DFT results

B3As2Sb in P3m1, -2.25% biaxial strain in the (10-10) plane by B3PW91 → theoretical minimum direct energy gap 2.597 eV
ZnPdHf4 in Cmmm by DFT-PBEsol → formation energy per atom -0.36 eV atom⁻¹
PtIrNiCr in Pmmm by DFT-PBEsol → average DOS within approximately ±0.2 eV of the Fermi level 1.317 states/eV per atom, mean carrier speed at the Fermi energy 2.512 10⁵ m/s, spin polarization around the Fermi energy 49.88 %, VRH shear modulus G 140.3 GPa, VRH Young's modulus 359.1 GPa, maximum atom-resolved spin moment 2.099 μ_B
W2ZrS2Se4 in P-3m1 by r²SCAN+rVV10 → ρ 7.345 g/cc, average nearest-neighbor distance 2.533 Å, cell length a 3.463 Å, unit-cell edge length c 18.26 Å, average W-site bond length (6 nearest neighbors) 2.505 Å
AlGa2PSb2 in P3m1 by PET-OMat-S (machine-learned potential) → wavenumber of the lowest-lying optical phonon at the Brillouin zone centre (negative if imaginary) 41.59 cm⁻¹
BaMgSiSn2 in I-4m2 by hybrid DFT (HSE06) → wavenumber of the lowest-lying optical phonon at the Brillouin zone centre (negative if imaginary) 30.66 cm⁻¹
Pb2SbI in R-3m by M11 → theoretical energy gap 4.46 eV
Mg2Ca2Sr2As3P in Cm by hybrid DFT (HSE06) → volume per atom 26.2 Å^3/atom
ordered K0.2Na0.8Cl in R-3m by DFT-PBEsol → wavenumber of the lowest-lying optical phonon at the Brillouin zone centre (negative if imaginary) 53.64 cm⁻¹
CuPt7 in Fm-3m by rev-vdW-DF2 → average DOS within approximately ±0.2 eV of the Fermi level 1.230 states/eV per atom
BaB2HfO6 in R-3, +2% uniaxial strain parallel to [11-20] by AK13 → theoretical energy gap 5.62 eV
Ag2La2Mg2Si3Ge in C2 by DFT-PBEsol → longitudinal sound velocity v_l (polycrystalline) 4.901 km/s, transverse sound velocity v_t of the polycrystalline aggregate 2.711 km/s, Debye temperature derived from elastic moduli 331.0 K
AuSn2In in I4/mmm by DFT-PBEsol (remark: doubtful: the cell is unstable against strain in DFT) → C11 54.06 GPa, C12 89.68 GPa, C13 65.72 GPa, C33 72.69 GPa, C44 8.42 GPa
Ti4Co3Cu in Pmmm, +4.5% shear strain between [100] and [010] by DFT (r2SCAN) (remark: doubtful) → total magnetic moment per atom 0.22 μ_B/atom
Cr2Ta2C3 in C2/m by DFT-PBEsol → volume per atom 10.7 Å^3/atom
2H-SnS2 in P-3m1, +3% shear, axes [11-20] and [1-100] by HSE06+D3(BJ) → theoretical energy gap 2.18 eV; vs experiment: unstrained SnS2 (P-3m1): band gap 2.17 eV
TlRbI2O6 in Pm, same cell size and shape as KRbI2O6 by HSE12s (remark: without LO-TO splitting) → highest-frequency Γ mode without LO–TO splitting 857 cm⁻¹
Pb3S2Se in Cmcm by DFT-PBEsol (remark: doubtful) → cell length a 13.81 Å, length of lattice vector b 9.328 Å
Al2GaInN4 in I-4 by optB86b-vdW → theoretical energy gap 2.12 eV
Lu3YO6 in P3m1 by DFT (r2SCAN) (remark: doubtful) → mean κ_lat (T = 300 K) 3.587 W/m·K, κ_ph(300 K) perpendicular to the c axis 3.895 W/m·K, lattice contribution to the c-axis thermal conductivity at room temperature 2.970 W/m·K, directionally averaged lattice thermal conductivity at room temperature without isotope scattering 3.589 W/m·K
PbHgS2 in P-4m2, P = 2 GPa by hybrid DFT (HSE06) → theoretical minimum direct energy gap 1.638 eV
InZn2Y3 in P4/mmm by SevenNet-0 (machine-learned potential) → C44 19.00 GPa, Poisson's ratio (Hill) 0.375, longitudinal sound velocity v_l (polycrystalline) 3.805 km/s, transverse sound velocity v_t of the polycrystalline aggregate 1.701 km/s, Debye temperature derived from elastic moduli 197.6 K
BiSnO2I in I4mm by TM → effective mass of electrons 0.26 m0
AgCs2As in Cmcm, +1.5% equibiaxial strain in (001) by DFT (r2SCAN) (remark: without LO-TO splitting) → highest-frequency Γ mode without LO–TO splitting 211 cm⁻¹